Computed values

- p(2×2) asymmetric-dimer reconstruction of clean Si(100), Si atom (in Cl2HSi; bonded to H and 2 Cl, and to Si of the surface) of reacted SiHCl3 (split into Cl2HSi (on Si) and Cl (on Si)), surface coverage 0.85 nm⁻²: HSE06 ΔSCF on r2SCAN+rVV10 geometries (remark: its lab check passed, but had no case like this; other products may be lower) Si 2p3/2 binding energy (referenced to the vacuum level of the adsorbate-free surface, calibrated to one measured line) 106.82 eV, Si 2p3/2 binding energy shift relative to the substrate peak 2.52 eV
- OH-terminated α-cristobalite SiO2(101) bearing 4.9 single Si–OH groups per square nanometer, Si atom (in Cl5Si2; bonded to 3 Cl and Si) of the adsorbed product of the step O-H* + Si2Cl6 → O-Si(SiCl3)Cl2* + HCl (SiCl3 = trichlorosilyl), surface coverage 0.61 nm⁻²: PBEsol ΔSCF on r2SCAN+rVV10 geometries (remark: its lab check passed, but had no case like this; the product may have lower forms) Si 2p3/2 binding energy (referenced to the vacuum level of the adsorbate-free surface, calibrated to one measured line) 108.60 eV, Si 2p3/2 binding energy shift relative to the substrate peak 0.20 eV